DFT results

Formula & Symmetry & Case & Method & Shear modulus μ [GPa] & Young's modulus (Y) [GPa] \\
\hline
Bi3 Nb12 O36 V1 & P1, #1 & - & DFT (r2SCAN) & 60 & 141 \\
I1 In1 S4 Sb2 & C2/m, #12 & - & DFT (r2SCAN) & 17 & 42 \\
K3 La1 O8 P2 & P2$_{1}$/m, #11 & - & r2SCAN+rVV10 & 28 & 73 \\
normal spinel Mg2SnO4 & Fd-3m & - & r2SCAN+U & 73 & 190 \\
Cu1 Gd1 Si2 & Cmcm, #63 & - & DFT (r2SCAN) & 72 & 177 \\
Ge5 Li4 O12 & P-1, #2 & - & DFT (r2SCAN) & 61 & 147 \\
V3Mn2Ru & P4/mmm & no spin & DFT (r2SCAN) & 123 & 321 \\
Ag2 Sn1 Te3 & Imm2, #44 & - & r2SCAN+rVV10 & 12 & 32 \\
GdMnO4 & I41/amd & - & DFT (r2SCAN) & 47 & 125 \\
Co1 N3 Th2 & Immm, #71 & - & DFT (r2SCAN) & 105 & 270 \\
Mn5Co6Ge & Immm & - & DFT (r2SCAN) & 122 & 305 \\
Ti3Ru4Si & P4/mmm & - & DFT (r2SCAN) & 134 & 340 \\
Sc2BiO & P4/nmm & - & DFT (r2SCAN) & 38 & 100 \\
Be3 Ru1 & I4/mmm, #139 & - & DFT (r2SCAN) & 142 & 340 \\
Co2Ni13 & P-1 & - & DFT (r2SCAN) & 108 & 279 \\
Ca16 O48 W1 Zr15 & P-1, #2 & - & DFT (PBEsol) & 87 & 221 \\
Li1 Mg1 Sb1 & F-43m, #216 & - & DFT (r2SCAN) & 18 & 48 \\
Al1 Co2 Lu2 & Immm, #71 & - & DFT (r2SCAN) & 40 & 105 \\
Ga1 Hf1 Mn6 Sn5 & P-6m2, #187 & - & DFT (r2SCAN) & 55 & 130 \\
Na4Ni5O10 & P-1 & - & r2SCAN+U & 70 & 176 \\
Hf3 Ni1 Tc2 & P4/mmm, #123 & - & DFT (r2SCAN) & 81 & 211 \\
Ge2 Ni1 Tb1 & Immm, #71 & - & DFT (r2SCAN) & 66 & 165 \\
V$_{2}$SnC MAX phase & - & - & DFT (r2SCAN) & 82 & 204 \\
Ti8O15 & P-1 & - & DFT (r2SCAN) & 99 & 255 \\
LiMg8Ge4 & Pm-3m & - & r2SCAN+rVV10 & 30 & 76 \\
LiMn(CO3)2 & P-1 & - & r2SCAN+U & 45 & 113 \\
stannite Cu2CdSiTe4 & I-42m & - & DFT (r2SCAN) & 24 & 62 \\
ScB3O6 & C2 & - & DFT (r2SCAN) & 26 & 70 \\
Cu6SnWS8 & P-4m2 & - & DFT (r2SCAN) & 26 & 70 \\
orthorhombic perovskite ErAlO$_{3}$ & - & - & DFT (r2SCAN) & 129 & 324 \\
Hf1 Ir2 Mg1 & Fm-3m, #225 & - & DFT (PBEsol) & 102 & 262 \\
Cu7 Sn1 Zn4 & P-1, #2 & - & DFT (r2SCAN) & 34 & 93 \\